DFT results

crystal & space group & case & theory & remark & result \\
\hline
BaBiAsO6 & #149 & - & r2SCAN+D3(BJ) & without LO-TO splitting & top zone-centre optical mode 663 cm^-1 \\
V2Se3 & R-3c & - & PET-OMat-S (machine-learned potential) & not the ground state & softest optical mode frequency at q = 0 (negative if unstable) -46.78 cm^-1 \\
CsBiSeTe & #160 & - & r2SCAN+D3(BJ) & - & formation energy -0.82 eV/atom \\
AlSiO3 & #162 & - & HISS & - & volume 10.6 Å3/atom \\
Pb2SSe & P-4m2 & - & HSE06 & doubtful & average electron effective mass 0.48 m_e \\
InTi2AlSb4 & #160 & - & HISS & - & largest local spin magnetic moment μ_spin 1.441 μ_B \\
Pd3Si2 & #166 & - & PBEsol & - & softest optical mode frequency at q = 0 (negative if unstable) 63.25 cm^-1 \\
V5Zn & #65 & - & PBEsol & - & softest optical mode frequency at q = 0 (negative if unstable) 131.3 cm^-1; EPC constant λ 0.838; mean free path of electrons at room temperature 1.933 nm \\
Ta4NbW & #12 & - & PET-OMAD-S (machine-learned potential) & - & volume 17.3 Å3/atom \\
ThOsH6 & R-3m & - & PBEsol+SOC & without LO-TO splitting & top zone-centre optical mode 2045 cm^-1 \\
Ti3InN & #65 & - & HSEsol+SOC & - & calculated bandgap energy 0.00 eV \\
WMoIrCu & Pmmm & - & HSE06 & - & volume 14.2 Å3/atom \\
Sc4Ti2MgZnN2 & I4/mmm & - & HISS & - & near-Fermi-level density of states (DOS, window half-width ≈ 0.2 eV) 0.362 states/eV per atom \\
WMo2 & #2 & biaxial ε∥ = +1.5%, (010) plane & PBEsol & - & volume 15.7 Å3/atom \\
Al2BAs3 & P3m1 & +1% biaxial strain in the (0001) plane & PBEsol+D3 & - & volume 19.9 Å3/atom \\
VMo2S3Se3 & #156 & - & TASK & doubtful & net magnetic moment μ 0.13 μ_B/atom \\
TiTa2Al4 & #139 & - & PBEsol & doubtful: the average over energy may be far from the value at the Fermi level itself, and can even change the other way & near-Fermi-level density of states (DOS, window half-width ≈ 0.2 eV) 0.395 states/eV per atom \\
TiSe2I2 & C2/m & on the lattice of ZrSe2I2 & rVV10 & - & calculated bandgap energy 0.64 eV \\
Hg2SnTe2Se2 & #3 & 6 GPa & HSE06 & - & volume 28.3 Å3/atom \\
CrB-type NbB & - & biaxial ε∥ = -1.6%, (001) plane & PBEsol+DMFT & - & largest lasting magnetic moment of any d shell in the paramagnetic regime 0.046 μ_B; maximum short-time (τ = 0) d-shell moment 1.680 μ_B; quasiparticle mass enhancement 1.066 \\
TiHfSSe3 & P3m1 & - & LDA & doubtful: it includes the strain energy of another functional's geometry & formation energy -1.37 eV/atom \\
Cu2Ge4SbAs5 & #8 & - & PBEsol & - & formation energy 0.03 eV/atom \\
Cd4Se3Te & #166 & - & r2SCAN & - & softest optical mode frequency at q = 0 (negative if unstable) 26.28 cm^-1 \\
ZrSeTe & P-3m1 & - & rVV10 & without LO-TO splitting & top zone-centre optical mode 232 cm^-1 \\
AlB2-type CrB2 & - & - & HSE06 & - & net magnetic moment μ 0.78 μ_B/atom \\
In2Al2SbAs3 & P-4m2 & +0.75% uniaxial strain along [001] & MACE-MPA-0 (machine-learned potential) & - & volume 27.7 Å3/atom \\
WSi2 & #70 & - & HSE06 & - & near-Fermi-level density of states (DOS, window half-width ≈ 0.4 eV) 0.189 states/eV per atom; max. Γ phonon freq. (computed cell) 449.1 cm^-1 \\
Sc2ZnSnO6 & #146 & [0001] axis strained uniaxially by +2% & r2SCAN & - & volume 11.7 Å3/atom \\
AuIrO2 & #194 & - & LDA+U & - & volume 12.7 Å3/atom \\
RbLi2As & #166 & - & PBEsol+D3(BJ) & - & average electron effective mass 0.18 m_e \\
Mg2ZrTi3O10 & #8 & - & HSE06 & - & ρ_calc 3.899 g cm⁻³; mean nearest-neighbor separation 1.909 Å; unit cell dimension a 9.869 Å; unit-cell edge length b 3.790 Å; unit cell dimension c 10.10 Å; conventional unit-cell parameter β 91.17 deg \\
Zr5Cr & Cmmm & - & LDA & - & calculated bandgap energy 0.00 eV \\